the elementary step CHCHCCH* + O* → CHCHCC* + OH* on Ru(10-15) was studied in rev-vdW-DF2, where its C–H distance in the transition state, breaking bond equals 1.42 Å, its H-O bond length in the transition state (forming bond) equals 1.22 Å, its TS imaginary mode frequency with a frozen slab (absolute value) equals 1440 cm-1, its net Bader charge of the adsorbate at the transition state equals -1.50 e and its zero-point vibrational energy correction to the forward reaction barrier equals -0.12 eV.
Within LAK on r2SCAN geometries, an O atom (bonded to 3 In and 1 Ga; 2.78 Å from the defect) at an O vacancy holding two H (charge 0; as two H on metals; the missing O was bonded to 2 In and 1 Ga; nearest metals Ga at 1.8 Å, In at 2.3 Å, Zn at 2.8 Å, In at 2.9 Å and Zn at 3.5 Å) in InGaZnO4 quenched into the amorphous state at 270 K ps⁻¹ (remark: such values missed their lab check; a learned potential made the glass; includes a lasting rearrangement of the glass) is found to have a nuclear quadrupole coupling constant C_Q of ¹⁷O of 2.63 MHz.
Within r2SCAN+rVV10//rev-vdW-DF2, the elementary step *SiI3OC(CH3)(CHC(CH3)(O)) → *acac + *SiI3 over PtSi(011) (Si-terminated, cell with b < a < c) (acac: acetylacetonate) (remark: not checked against measurements; a lower, chelated state may have been missed; a pose with a barely broken bond is lower) is found to have a reaction energy for separately adsorbed reactants and products of -0.34 eV.
The point defect Ti_Hf in ordered Hf0.5Zr0.5O2 (space group Pc) (polar orthorhombic phase, Hf and Zr in alternate (001) planes, charge +1, spin 1/2, about C1 symmetry, nucleus: Ti with 7 O at 1.89 to 2.30 Å, part of the defect, 2.14 Å from the atom with the most spin) was studied in DD-PBE0 on HSE06 geometries (remark: transition-metal guests' couplings missed their lab check; a lower, rearranged state exists; much of the isotropic part may be the PAW potential's error; the orbital term is left out, and may be large), where its ⁴⁷Ti isotropic hyperfine coupling constant equals 3.27 MHz.
Within ωB97M-V//ωB97X-D3(BJ), dissociative ionization of gaseous MoH(CO)2 into Mo(CO)2 + H⁺ + 2 e⁻ by electron impact (remark: not checked against measurements; a ground state's spin is unsure) is found to have a thermochemical threshold at 0 K of 16.30 eV.
The reaction O-H* + HfCp(NMe2)3 → O-Hf(NMe2)3* + CpH (HfCp(NMe2)3 = (cyclopentadienyl)tris(dimethylamido)hafnium) on amorphous Si2N2O (1.7 NH2/nm², 3.4 OH/nm², 3.4 NH/nm²) (1.18 nm² supercell) was studied in rev-vdW-DF2//r2SCAN+rVV10 (remark: not checked against measurements; its edge-sharing tetrahedra may be unusually reactive; one patch of a glass that a learned potential made; the slab has a lower form), where its ΔEr for non-interacting reactants going to non-interacting products equals -0.66 eV.
Within rev-vdW-DF2//r2SCAN+rVV10, the reaction O-H* + HfCpCl3 → O-Hf(C5H5)Cl2* + HCl (HfCpCl3 = trichloro(cyclopentadienyl)hafnium) at a full inhibitor layer of (dimethylamino)trimethylsilane (bound by SiMe3(NMe2) + H* → SiC3H9* + C2H7N; 2.5 per nm²), less one molecule per cell, on a-HfO2 (6.7 OH/nm²) (1.19 nm² supercell) (remark: not checked against measurements; one patch of a glass that a learned potential made) is found to have a transition-state energy referenced to the reactants at infinite separation of 0.11 eV, a barrier height measured from the adsorbed state of 1.07 eV, a change in transition-state energy on inhibition, inhibited minus uninhibited, most favourable site on each surface of 1.06 eV, an energy change of reaction from isolated reactants to adsorbed products of -0.09 eV and a ΔEr for non-interacting reactants going to non-interacting products of 0.02 eV.
an O vacancy near the interface of amorphous SiO2 on monolayer MoS2 (2.7 Å into the amorphous SiO2 from interface 1, at a site bonded to 2 Si) was studied in HISS (remark: one site in one model; not converged with the cell's size; the same calculation in HSE06 missed its lab check), where its effective correlation energy U for defect charge q = +1 equals -0.63 eV.
Migration of the hydrogen interstitial in theta-TaN (path: the lowest for long-range travel along one line) was studied in RPBE (remark: a doubtful electronic state; not checked against measurements), where its migration energy equals 1.65 eV, its pressure derivative of the migration barrier, dE_m/dP equals -0.2 Å3, its strain derivative of the migration barrier for biaxial strain in the (001) plane (tensile positive) equals 88 meV/%, its (∂Em/∂ε)_min over orientations, uniaxial stress along [100], tension positive equals -2 meV/% and its upper limit over orientations of the slope of hopping barrier versus tensile strain, uniaxial loading along [100] equals 48 meV/%.
Within HISS, a Si dangling bond (backed by three C) with added F near the interface of SiO2 on 4H-SiC(1-100) (0.4 Å into the 4H-SiC from interface 2) (remark: one site in one model; shallow levels aren't counted; a lower structure may be missing) is found to have an energetically favored charge state across the whole 4H-SiC bandgap of 0.00 e.
An O atom (of a hydroxyl; neighbours In at 2.13 Å (which has 6 O), In at 2.22 Å (6 O); H at 0.991 Å; 0.99 Å from the defect) at interstitial H (charge -1; as a hydroxyl; nearest metals In at 2.6 Å, Zn at 2.7 Å, In at 2.7 Å, In at 2.7 Å and Zn at 2.8 Å) in In-Zn-O in the amorphous phase (In:Zn at. ratio 2:1) was studied in HSE06 on r2SCAN geometries (remark: such values missed their lab check; a learned potential made the glass; it may ionize in a larger cell; metals trap two of the electrons, and in HSE06 such forms are almost never as stable as charge +1), where its nuclear quadrupole coupling constant C_Q of ¹⁷O equals -4.70 MHz and its quadrupolar asymmetry equals 0.30.
Interstitial O in α-quartz SiO2 (space group P3221) (net spin 1 μB at charge +1 and 0 μB at charge 0, in a metastable form at charge +1) was studied in HISS (remark: such values missed their lab check), where its emission linewidth at 0 K for electron capture by the +1 charge state equals 0.79 eV.